Computed values

[SCAN] AsBrW, nanosheet (remark: doubtful): electron affinity = 5.07 eV